Computed values

RhTe3 (Im-3) by DFT (r2SCAN) → net magnetization 0.0 Bohr magnetons per atom
Ag₂NiTeO₆ (R3, No. 146) by r2SCAN+U → net magnetization 0.0 Bohr magnetons per atom
GaVO₃ (P1̄, No. 2) by r2SCAN+U → net magnetization 0.0 Bohr magnetons per atom
Rb₆Ag₃O₂ (P321, No. 150) by r2SCAN+rVV10 → net magnetization 0.0 Bohr magnetons per atom
CsCl-type NiBe by DFT (r2SCAN) → net magnetization 0.0 Bohr magnetons per atom
Sc₂ON (P4/nmm, No. 129) by DFT (r2SCAN) → net magnetization 0.0 Bohr magnetons per atom
PbZrSi₂Se₆ (P312, No. 149) by r2SCAN+rVV10 → net magnetization 0.0 Bohr magnetons per atom
Ga₃Bi (Pbcm, No. 57) by r2SCAN+rVV10 → net magnetization 0.0 Bohr magnetons per atom
V₃C₂P (P6₃/mmc, No. 194) by DFT (r2SCAN) → net magnetization 0.0 Bohr magnetons per atom
Ag2HgSiSe3S (Cm) by HSE06+D3 → net magnetization 0.0 Bohr magnetons per atom
CaSn₂Te₃ (P3̄m1, No. 164) by r2SCAN+rVV10 → net magnetization 0.0 Bohr magnetons per atom
MoRe₃Os₄ (P6̄m2, No. 187) by DFT (r2SCAN) → net magnetization 0.0 Bohr magnetons per atom